Simulation summary

potassium lead oxide (K2PbO2) (space group P-1), H interstitial
functional: the study of a defect in DD-RSH-CAM (with r2SCAN+rVV10's lattice and size correction)
defect's acceptor level by DD-RSH-CAM, above the valence-band top: 3.19 eV
defect's deepest level by DD-RSH-CAM, from the nearer band edge: 1.06 eV
interstitial hydrogen's donor level below the conduction-band bottom, by DD-RSH-CAM: 1.06 eV
formation energy of interstitial H⁺ at the valence-band top, from H2 gas, by DD-RSH-CAM: -1.78 eV

strontium aluminum oxide (SrAl4O7) (space group C2/c), Na replacing Sr
functional: the study of a defect in DD-RSH-CAM (with r2SCAN's lattice and size correction)
defect's acceptor level by DD-RSH-CAM, above the valence-band top: 2.67 eV
defect's deepest level by DD-RSH-CAM, from the nearer band edge: 2.67 eV

TlI-type SnS, Sn vacancy
functional: a hydrogen-like model (on r2SCAN+rVV10's band mass)
remark: a hydrogen-like estimate
defect's acceptor level by DD-RSH-CAM, above the valence-band top: 0.00 eV
defect's deepest level by DD-RSH-CAM, from the nearer band edge: 0.00 eV

α-ZnP2, H interstitial
functional: the study of a defect in DD-RSH-CAM (with r2SCAN's lattice and size correction)
defect's acceptor level by DD-RSH-CAM, above the valence-band top: 1.60 eV
defect's deepest level by DD-RSH-CAM, from the nearer band edge: 0.57 eV
interstitial hydrogen's donor level below the conduction-band bottom, by DD-RSH-CAM: 0.57 eV
formation energy of interstitial H⁺ at the valence-band top, from H2 gas, by DD-RSH-CAM: 0.52 eV

beta-Al2Te3 (space group P21/c), Al vacancy
functional: the study of a defect in DD-RSH-CAM (with r2SCAN+rVV10's lattice and size correction)
defect's acceptor level by DD-RSH-CAM, above the valence-band top: 0.62 eV
defect's deepest level by DD-RSH-CAM, from the nearer band edge: 1.38 eV

magnesium tin fluoride (MgSnF4) (space group C2), H interstitial
functional: the study of a defect in DD-RSH-CAM (with r2SCAN+rVV10's lattice and size correction)
defect's acceptor level by DD-RSH-CAM, above the valence-band top: 3.46 eV
defect's deepest level by DD-RSH-CAM, from the nearer band edge: 2.57 eV
interstitial hydrogen's donor level below the conduction-band bottom, by DD-RSH-CAM: 2.57 eV
formation energy of interstitial H⁺ at the valence-band top, from H2 gas, by DD-RSH-CAM: -1.46 eV

Ag2HgSiTe3Se (space group Cm), Cd replacing Si
functional: the study of a defect in DD-RSH-CAM (with r2SCAN+rVV10's lattice and size correction)
defect's acceptor level by DD-RSH-CAM, above the valence-band top: 0.10 eV
defect's deepest level by DD-RSH-CAM, from the nearer band edge: 0.38 eV

silver beryllium tin selenide (Ag2BeSnSe4) (space group I-42m), Ag vacancy
functional: the study of a defect in DD-RSH-CAM (with r2SCAN+rVV10's lattice and size correction)
defect's acceptor level by DD-RSH-CAM, above the valence-band top: 0.28 eV
defect's deepest level by DD-RSH-CAM, from the nearer band edge: 0.28 eV

4H-SiC (space group P63mc), interstitial H
functional: the study of a defect in DD-RSH-CAM (with r2SCAN's lattice and size correction)
defect's acceptor level by DD-RSH-CAM, above the valence-band top: 1.94 eV
defect's deepest level by DD-RSH-CAM, from the nearer band edge: 1.41 eV
interstitial hydrogen's donor level below the conduction-band bottom, by DD-RSH-CAM: 1.41 eV
formation energy of interstitial H⁺ at the valence-band top, from H2 gas, by DD-RSH-CAM: 1.22 eV

chalcopyrite AgAlSe2 (space group I-42d), Se vacancy
functional: the study of a defect in DD-RSH-CAM (with r2SCAN's lattice and size correction)
defect's acceptor level by DD-RSH-CAM, above the valence-band top: 2.45 eV
defect's deepest level by DD-RSH-CAM, from the nearer band edge: 1.24 eV
anion vacancy's donor level below the conduction-band bottom, by DD-RSH-CAM: 1.73 eV

potassium tin phosphide (K2SnP2) (space group Ibam), H interstitial
functional: the study of a defect in DD-RSH-CAM (with r2SCAN+rVV10's lattice and size correction)
defect's acceptor level by DD-RSH-CAM, above the valence-band top: 1.83 eV
defect's deepest level by DD-RSH-CAM, from the nearer band edge: 0.90 eV
interstitial hydrogen's donor level below the conduction-band bottom, by DD-RSH-CAM: 0.90 eV
formation energy of interstitial H⁺ at the valence-band top, from H2 gas, by DD-RSH-CAM: -0.34 eV

Ag2SnTe2Se (space group Cmc2_1), Ag vacancy
functional: the study of a defect in DD-RSH-CAM (with r2SCAN+rVV10's lattice and size correction)
defect's acceptor level by DD-RSH-CAM, above the valence-band top: 0.14 eV
defect's deepest level by DD-RSH-CAM, from the nearer band edge: 0.14 eV